crystal, space group, system, method, remark, result, expt.
tetragonal Ir4FeGe3, P4/mmm, -, HSEsol, -, electronic density of states near the Fermi level (within about 0.2 eV) 0.457 states/eV per atom; DOS spin polarization near EF -12.17 %; maximum site-projected spin moment 3.497 μB, -
RuSi, P4/nmm, -, LDA, -, electronic density of states near the Fermi level (within about 0.2 eV) 0.537 states/eV per atom; average band velocity magnitude at EF 3.412 10⁵ m/s, -
Heusler Co2MnSi, -, +4.5% biaxial strain in the (110) plane, HSE06, -, electronic density of states near the Fermi level (within about 0.2 eV) 0.363 states/eV per atom; DOS spin polarization near EF -7.85 %; maximum site-projected spin moment 3.611 μB; E(ε) − E(0) 46.37 meV atom⁻¹; average in-plane stress (σxx + σyy)/2 (tensile > 0) 12.02 GPa, "unstrained Co2MnSi (L21, Fm-3m): ordered moment 3.6 μB (for Mn)"
orthorhombic Zn4NiPtLa2, Amm2, -, r2SCAN, -, electronic density of states near the Fermi level (within about 0.2 eV) 0.437 states/eV per atom, -
hcp Al, -, "+1.6% uniaxial strain along [0001], other dimensions held", vdW-DF3-opt1, -, electronic density of states near the Fermi level (within about 0.2 eV) 0.415 states/eV per atom; average band velocity magnitude at EF 15.46 10⁵ m/s; uniaxial normal stress (compression negative) 1.338 GPa, -
hexagonal AlNbTiN, P-6m2, -, MS-B86bl, -, electronic density of states near the Fermi level (within about 0.2 eV) 0.442 states/eV per atom, -
CaLaCoCu, Amm2, -, r2SCAN, -, electronic density of states near the Fermi level (within about 0.2 eV) 0.720 states/eV per atom, -
orthorhombic CoNb2Si2, Immm, -, HISS, -, electronic density of states near the Fermi level (within about 0.2 eV) 0.403 states/eV per atom, -
hexagonal HfTa2B6, P6/mmm, on the lattice of Ta2NbB6, HSE06, -, electronic density of states near the Fermi level (within about 0.2 eV) 0.215 states/eV per atom, -
orthorhombic InPt2CdBa, F222, -, r2SCAN, -, electronic density of states near the Fermi level (within about 0.2 eV) 0.452 states/eV per atom, -
monoclinic PtHfSe2Te2, Pm, -, r²SCAN+D3(BJ), -, electronic density of states near the Fermi level (within about 0.2 eV) 0.119 states/eV per atom, -
D019 Ir3Mo, -, -, r2SCAN, doubtful, electronic density of states near the Fermi level (within about 0.2 eV) 0.640 states/eV per atom, -